We ran HSE06@PBE on a neutral O-site vacancy (site 1 of 4) in ordered Ge₀.₅Si₀.₅O₂ [#7] (periodic cell with 24 atoms) and found that its computed largest eigenvalue gap in the neighborhood of the Fermi level is 6.206 eV and its computed highest occupied to lowest unoccupied eigenvalue gap is 6.206 eV.